DFT results

Compound, Space group, Case, Theory, Computed band gap Eg [eV]
Hf2Al, Cmcm, -, DFT-HSE06, 0.00
LiSeSmTe, R3m, 1 + 1 superlattice, PBEsol+SOC, 0.00
CoSbTi2, P2_1/m, -, DFT-HSE06, 0.00
LiMgYAg, Pmm2, 4 + 4 superlattice, DFT-HSE06, 0.00
ZnCdAs4, P2221, 2 + 2 superlattice, DFT-HSE06, 0.98
Y2Ag2SiGe, P-6m2, 1 + 1 superlattice, DFT-HSE06, 0.00
AgAuCe2Ge2, P3m1, 1 + 1 superlattice, DFT-HSE06, 0.00
Ca2Cl6LiNa, R3, 2 + 2 superlattice, DFT-HSE06, 6.99